DFT results

We ran PET-MAD-S 1.6 (machine-learned potential) on Sn3Ge4Si3 [Cm, #8] and found that its bulk modulus is 61 GPa.
We ran PET-OMat-S (machine-learned potential) on ReW2O9 [P-3m1, #164] (-2% uniaxial strain along [11-20]) and found that its average volume per atom is 14 Å3/atom.
We ran DFT-PBEsol on Fe2CoNi [P4/mmm] and found that its average volume per atom is 11 Å3/atom.
When half-Heusler TaFeSb [F-43m, #216] (+1.5% uniaxial strain along [110]) is calculated with DFT (LDA), the calculated lowest direct bandgap is 1.419 eV.
When Gd2Co2Ni7Sn [Cmmm] is calculated with PBE+U, the lattice parameter a is 4.902 Å, the unit-cell parameter b is 8.829 Å and the c-axis lattice parameter is 8.123 Å.
When WTeMo2O12 [Cm] (-0.5% biaxial strain in the (001) plane) is calculated with optB88-vdW, the average volume per atom is 14 Å3/atom.
When W3MoSe7Te [Cm, #8] is calculated with DFT-PBE, the harmonic average of the effective mass of holes over crystal directions is 0.956 m0.
When unstrained InGaO3 (β-Ga2O3 type, C2/m) is measured, the band gap is 3.3 eV (approximate). When InGaO3 [R3c, #161] (on the lattice of BiGaO3) is calculated with HSE06@PBE, the calculated electronic band gap is 2.6 eV.
We ran DFT-r2SCAN on CaF2-type cobalt disilicide (-1.5% biaxial strain in the (111) plane, other dimensions held) and found that its DOS near E_F (about ±0.2 eV) is 0.311 states/eV per atom, its ⟨v_F⟩ is 8.059 10⁵ m/s and its average in-plane normal stress (+ tensile, − compressive) is -7.525 GPa.
We ran DFT (LDA) on Ca2HfZrO6 [P4/mmm, #123] (on the lattice of Sr2HfZrO6) and found that its calculated electronic band gap is 3.3 eV.
When InGaAl2O6 [R3] (-3% biaxial strain in the (10-10) plane) is calculated with MACE-MPA-0 (machine-learned potential), the strain energy per atom is 20.26 meV/atom and the average in-plane normal stress (+ tensile, − compressive) is -11.10 GPa.
We ran MACE-MPA-0 (machine-learned potential) on CuCo2Ni [Pmm2, #25] (+3.38% shear strain between [100] and [001]) and found that its strain energy per atom is 3.077 meV/atom and its σ_shear is 2.627 GPa.